Compound & Symmetry & Case & Functional & Remark & Formation energy [eV/atom] \\
\hline
RbKGe2H6 & Pm & - & vdW-DF3-opt2 & - & -0.18 \\
Nb2PtPd3 & Pmm2 & - & WC & doubtful: it includes the strain energy of another functional's geometry & -0.53 \\
orthorhombic CrIr₂ & Cmcm & - & SevenNet-0 (machine-learned potential) & - & -0.19 \\
monoclinic Ca₅MgTe₅S & Cm & - & PET-OMat-S+D3(BJ) (machine-learned potential) & - & -1.62 \\
tetragonal Nb₂MoGe₂ & P4/mbm & - & AM05 & - & -0.36 \\
monoclinic AgZn₂GaS₂Se₂ & Cm & - & DFT (r2SCAN) & - & -0.70 \\
hexagonal Ti₄PbC₂Se & P-6m2 & - & DFT (PBEsol) & - & -0.93 \\
orthorhombic Ba₃SrAu₂O & Cmme & - & MACE-MPA-0 (machine-learned potential) & - & -1.17 \\
monoclinic Fe₅Al & C2/m & FM ordering & DFT (r2SCAN) & doubtful & -0.11 \\
orthorhombic V₂ZrPd₄Ge₂Si₂ & Immm & - & PET-OMat-S (machine-learned potential) & - & -0.54 \\
orthorhombic C₂As₂Te₃ & Pnma & - & hybrid DFT (HSE06) & doubtful: it includes the strain energy of another functional's geometry & 1.04 \\
orthorhombic V₅CuC₂ & Immm & - & DFT (r2SCAN) & - & -0.36 \\
tetragonal Ta₂Ge & I4/mmm & - & DFT (r2SCAN) & - & -0.18 \\
tetragonal V₂Mn & I4/mmm & - & DFT (LDA) & - & -0.26 \\
tetragonal TiNi₄S₄ & I-42m & - & AM05 & - & -0.56 \\
cubic LaLuMn₂Al₆ & Fm-3m & - & MACE-MPA-0 (machine-learned potential) & - & -0.25 \\
monoclinic CsLiO₂ & C2/c & - & SevenNet-l3i5 (machine-learned potential) & doubtful: it relaxed to a cell whose proportions differ from the given one's by over 8% & -1.16 \\
LaGd5IrSe2 & Amm2 & - & hybrid DFT (HSE06) & doubtful: it includes the strain energy of another functional's geometry & -0.93 \\
monoclinic ZrW₂VSi₄ & C2/m & - & DFT (PBEsol) & - & -0.17 \\
orthorhombic Fe₃Co₂PdNi₆ & Pmm2 & - & DFT (r2SCAN) & doubtful: it includes the strain energy of another functional's geometry & -0.09 \\
monoclinic TiPtTe₄ & P2/m & - & rev-vdW-DF2 & - & -0.45 \\
ZrWS4 & P2/m & - & r2SCAN+D3(BJ) & - & -1.18 \\
tetragonal LaTeSe₂O & P4/nmm & - & r2SCAN+rVV10 & doubtful: it includes the strain energy of another functional's geometry & -1.78 \\
tetragonal NbPt₈ & I4/mmm & - & DFT (r2SCAN) & - & -0.42 \\